Simulation summary

Compound, Space group, System, Theory, Remark, Lattice thermal conductivity in its best direction at 200 K by the Boltzmann equation in r2SCAN+U [W/(m K)], Mean lattice thermal conductivity with one isotope of each element at 200 K by the Boltzmann equation in r2SCAN+U [W/(m K)], Lattice thermal conductivity along a at 200 K by the Boltzmann equation in r2SCAN+U [W/(m K)], Lattice thermal conductivity along b at 200 K by the Boltzmann equation in r2SCAN+U [W/(m K)], Lattice thermal conductivity along c at 200 K by the Boltzmann equation in r2SCAN+U [W/(m K)]
V6Ni4Bi2Ag3NaO24, "C2/c, monoclinic", temperature: 200, r2SCAN+U, without scattering by spins, 1.18, 1.16, 1.13, 1.16, 1.17